Simulation summary

Calculations on Y3TiB8 (P6/mmm) with MS-B86bl (remark: doubtful: it includes the strain energy of another functional's geometry) yield a mixing enthalpy with respect to P6/mmm YB2 and P6/mmm TiB2 of 67.72 meV/atom.
Calculations on YTiB4 (Pmmm, no. 47) with HSE06 (remark: doubtful: it includes the strain energy of another functional's geometry) yield a mixing enthalpy with respect to P6/mmm YB2 and P6/mmm TiB2 of 104.8 meV/atom.